Calculated properties

Ba3Sr2Cl10 in R-3m by HSE06 -> theoretical least direct gap 6.73 eV, theoretical band gap with spin-orbit coupling 6.69 eV
RaCaGe in P4/nmm by HSE06 -> theoretical least direct gap 0.48 eV, theoretical band gap with spin-orbit coupling 0.39 eV, theoretical least direct gap with spin-orbit coupling 0.39 eV
SnUK2O6 in Fm-3m by HSE06 -> theoretical least direct gap 3.79 eV, theoretical band gap with spin-orbit coupling 3.41 eV, theoretical least direct gap with spin-orbit coupling 3.42 eV
Tl2VCl5 in P4/mmm by HSE06 -> theoretical least direct gap 2.97 eV, theoretical band gap with spin-orbit coupling 2.84 eV